Computed values

At the TASK level, an As vacancy in the interfacial region between Al₂O₃ and the Ga-terminated GaAs(001) substrate (GaAs side of interface 1 (upper cation-terminated (001) face, against Al₂O₃), 1.7 Å deep, coordinated by 4 Ga) (remark: one site in one model; the defect moves or rebonds away from this site; includes a wider rearrangement of the stack; a lower state of another sort isn't counted; not converged with the cell's size; the same calculation in HSE06 missed its lab check) shows an ε(+1/-1) − E_VBM, GaAs of 0.80 eV.